Computed values

According to r2SCAN, Dy₂Ti₂O₅Se₂ (I4/mmm) (remark: 4f levels left out) has a calculated E_gap of 0.46 eV.
According to HSE06, ReF₅ (C2/c) has a calculated E_gap of 2.65 eV.
According to r2SCAN, In2Nb3F9 (C2/m) has a calculated E_gap of 1.55 eV.
At the HSE06 level, Rb₂LiPCl₆ (Fm-3m) shows a calculated E_gap of 3.28 eV.
At the HSE06 level, CaLa2RhO6 (P21/c) shows a calculated E_gap of 1.66 eV.
At the r2SCAN level, Hf₂Ni₃Al₅ (Cmc2₁) shows a calculated E_gap of 0.00 eV.
At the HSE06 level, Cs₂CuF₅ (P4/mmm) shows a calculated E_gap of 3.46 eV.
At the HSE06 level, C₁₄H₁₄Cu₂I₂N₄ (C2/c) shows a calculated E_gap of 2.10 eV.
At the GW (G₀W₀@r2SCAN) level, Bi₄As₂Se₃ (P-3m1) shows a calculated E_gap of 0.60 eV.
According to r2SCAN+rVV10, AuS₂Cl₂ (P-1) has a calculated E_gap of 0.95 eV.
According to r2SCAN, Ti₅O (C2/c) has a calculated E_gap of 0.00 eV.
At the HSE06 level, Ag4S2F3 (C2/c) shows a calculated E_gap of 0.00 eV.
According to HSE06, Gd2SiBr2 (P-3m1) has a calculated E_gap of 0.35 eV.
According to HSE06, Ba₅Ru₂O₁₀ (P6₃/mmc) has a calculated E_gap of 2.34 eV.
According to HSE06, RbPdUS₃ (Cmcm) has a calculated E_gap of 1.09 eV.
At the HSE06 level, TiSnS₄ (C2/m) shows a calculated E_gap of 0.56 eV.